Simulation summary

[GW (G0W0@r2SCAN)] Na4CdAs2 (#166), -1.2% equibiaxial strain in (0001): calculated band gap = 1.42 eV
[AM05] HfZrSbAs (P3m1): density of states within about 0.4 eV of the Fermi level = 0.294 states/eV per atom
[DFT (LDA)] C4H5N3Se (#2), using the C4H5N3S cell parameters: calculated band gap = 3.14 eV
[DFT-PBEsol] trigonal K2GeF6, -1.2% equibiaxial strain in (0001): static permittivity = 7.0
[DFT-PBEsol] In4HgS3 (#13): volume = 22.9 Å³ per atom
[rev-vdW-DF2] SnZnSSe (#156), +1% equibiaxial strain in (0001): mean electron mass = 0.13 electron masses
[evGW0@PBEsol] HfSn2PtS8 (#156), +1.2% equibiaxial strain in (0001): calculated band gap = 1.38 eV
[DFT-r2SCAN] Mg2SnSe4 (I-42m): elastic constant C13 = 25.59 GPa, elastic constant C33 = 38.67 GPa, elastic constant C44 = 22.07 GPa, Poisson's ratio (Hill average) = 0.297, longitudinal speed of sound in a polycrystal = 3.347 km/s, transverse speed of sound in a polycrystal = 1.800 km/s
[DFT-r2SCAN] Co4Ru5 (#139), +1% strain applied along the [110] axis: mean transverse strain = -0.299 %
[PET-OMat-S (machine-learned potential)] TiNi4Cu5 (#123): energy of formation = 0.04 eV per atom
[rev-vdW-DF2] Ge3C (#44): density of states within about 0.2 eV of the Fermi level = 0.090 states/eV per atom
[DFT-HSE06] MgTiAg4 (#65): elastic Debye temperature = 266.0 K